DFT results

r²SCAN+rVV10 run on bare, unpassivated (10-10) AlN, surface Al atom (bonded to H and 3 N; level with the adsorbate-free surface's top heavy atom) beside intact adsorbed SiHCl3, coverage = 1.08/nm2 (remark: partly dissociated, with a bond stretched by over 18%; at best metastable, as a reacted form is lower) finished: Al-H bond distance = 1.72 Å, length of the shortest aluminum–nitrogen bond = 1.83 Å, maximum Al–N bond length = 1.95 Å